r²SCAN and r²SCAN+rVV10 gives K2MoO2S2 (No. 15) a static dielectric constant of 6. r2SCAN gives Ba2SrSc2O6 (I4/mmm) an electronic permittivity of 3.95, an ionic permittivity of 14.0, a refractive index of 1.99, a birefringence of 0.018, a reflectance below the gap of 0.109 and an electronic polarisability of 20.8 Å³ per formula unit. r²SCAN+rVV10 predicts that CsTbSiS4 (P212121) has a vibrational free energy (50 K) of 40 meV/atom, a vibrational free energy (100 K) of 36 meV/atom, a vibrational free energy (200 K) of 17 meV/atom, a vibrational free energy (298 K) of -12 meV/atom, a vibrational free energy (600 K) of -141 meV/atom and a vibrational free energy (1000 K) of -370 meV/atom. r2SCAN predicts that AgSnO(PO4) (No. 15) (calculated at 600 K) has a lattice thermal conductivity (a) of 1.2 W/(m K), a lattice thermal conductivity (b) of 1.5 W/(m K) and a lattice thermal conductivity (c) of 1.3 W/(m K).